Calculated properties

* CuGaSSe (Cc), (010) surface, 3.8 Å film: hybrid DFT (HSE06) CBM depth below vacuum 3.20 eV
* 2H-SnS$_{2}$, free-standing 2D crystal, layer count 1: rVV10 CBM depth below vacuum 5.49 eV; vs measured: SnS2 (P-3m1): electron affinity = 4.24 eV
* (010) CdSb$_{4}$ surface (P2$_{1}$/c, no. 14), film thickness 12.1 Å: DFT-PBE CBM depth below vacuum 4.33 eV
* GaIn$_{5}$Te$_{3}$Se$_{3}$ (Cm, no. 8), free-standing 2D crystal, 2-layer slab: vdW-DF-C09 (remark: doubtful) CBM depth below vacuum 4.19 eV
* (001) SnF$_{2}$ surface (P4$_{1}$2$_{1}$2, no. 92), film thickness 10.6 Å: SCAN CBM depth below vacuum 2.41 eV
* CdHgTe2, (11-20) film, about 9 Å thick ({110} on the underlying cubic axes), with Se for the outermost Te: BLYP CBM depth below vacuum 4.29 eV
* MgH$_{4}$ZnO$_{4}$ (P2/m, no. 10), free-standing 2D crystal, layer count 1: PBE+D3(BJ) CBM depth below vacuum 1.40 eV
* Hf1 S6 Ti1 Zr1 (R3), 2D form, 2 layers: rev-vdW-DF2 CBM depth below vacuum 5.71 eV
* (010) BaSeS surface (Cc, no. 9), film thickness 7.4 Å: PBE+D3 CBM depth below vacuum 2.71 eV
* (0001) Cu$_{3}$InO$_{2}$ surface (R$\bar{3}$m, no. 166), film thickness 13.1 Å: RPBE CBM depth below vacuum 3.72 eV
* (0001) β-Ge$_{3}$N$_{4}$ surface, film thickness 4.7 Å: DFT-PBEsol CBM depth below vacuum 5.67 eV
* (100) Al$_{5}$P$_{2}$As$_{3}$ surface (Imm2, no. 44), film thickness 7.9 Å: HSE06@PBE CBM depth below vacuum 4.01 eV